{"compound": "CH2NH(a) → CH2(a) + NH(a) at the Si-terminated MoSi2(112) surface, tetragonal polymorph", "method": "rev-vdW-DF2", "remark": "the surface itself rearranges", "C-N separation at the saddle point for the dissociating bond [Å]": 2.31, "TS imaginary mode frequency with a frozen slab (absolute value) [cm-1]": 298, "Q_ads^TS (Bader, net) [e]": -1.94, "zero-point vibrational energy correction to the forward reaction barrier [eV]": -0.11}
{"compound": "CH3C(C)(CH3)NH2(a) → CH3C(C)CH3(a) + NH2(a) on the molybdenum (110) surface", "method": "rev-vdW-DF2", "C-N separation at the saddle point for the dissociating bond [Å]": 1.96, "TS imaginary mode frequency with a frozen slab (absolute value) [cm-1]": 433, "Q_ads^TS (Bader, net) [e]": -1.05, "zero-point vibrational energy correction to the forward reaction barrier [eV]": -0.10}
{"compound": "the reaction CN* → C* + N* on Si-terminated C54-TiSi2(111)", "method": "rev-vdW-DF2", "remark": "the surface itself rearranges", "C-N separation at the saddle point for the dissociating bond [Å]": 1.78, "TS imaginary mode frequency with a frozen slab (absolute value) [cm-1]": 334, "Q_ads^TS (Bader, net) [e]": -3.15, "zero-point vibrational energy correction to the forward reaction barrier [eV]": -0.07}
{"compound": "CH3N(CH)CH3(a) → N(CH3)2(a) + CH(a) at the Al-terminated Al3Ti(110) surface", "method": "rev-vdW-DF2", "C-N separation at the saddle point for the dissociating bond [Å]": 2.10, "TS imaginary mode frequency with a frozen slab (absolute value) [cm-1]": 339, "Q_ads^TS (Bader, net) [e]": -1.85, "zero-point vibrational energy correction to the forward reaction barrier [eV]": -0.09}